PBEsol run on TiNbV2N4 (P4/mmm, tetragonal) finished: energy of formation = -1.4 eV/atom
r2SCAN run on La3Cu (Cmcm, orthorhombic) finished: lattice constant a = 3.840 Å, lattice constant b = 12.51 Å, lattice constant c = 10.20 Å, density = 6.510 g/cm³, mean distance to the nearest neighbour = 3.035 Å, shortest distance from Cu to another atom = 3.018 Å